First-principles data

## Y-La-In-Sn compound YLaInSn (#216), same cell size and shape as CaLaInSn
BEEF-vdW results
frequency of the lowest Γ-point optical mode (negative values denote imaginary frequencies): 95.37 cm^-1

## nickel cyanamide (#187)
LDA results
maximum local spin moment: 0.000 Bohr magnetons